{"formula": "cubic CoSi2", "sg": "No. 225", "case": "point defect Mn(Si)", "xc": "RPBE on r2SCAN geometries", "Mn magnetic moment [Bohr magnetons]": 2.20}
{"formula": "Al", "sg": "Fm-3m", "case": "Mn-F pair (Mn on Al's site and F off-centre on a vacant Al site), 108-site supercell, 3.41 Å apart, on lattice sites 3.99 Å apart, sharing 2 host neighbours, F beside 3 Al", "xc": "r²SCAN", "Mn magnetic moment [Bohr magnetons]": 3.25, "F magnetic moment [Bohr magnetons]": 0.01}
{"formula": "cubic TiN", "sg": "No. 225", "case": "point defect Mn(Ti)", "xc": "optB86b-vdW on r2SCAN geometries", "Mn magnetic moment [Bohr magnetons]": 3.33}
{"formula": "cubic TiC", "sg": "No. 225", "case": "point defect Mn(i)", "xc": "RPBE on r2SCAN geometries", "Mn magnetic moment [Bohr magnetons]": 1.10}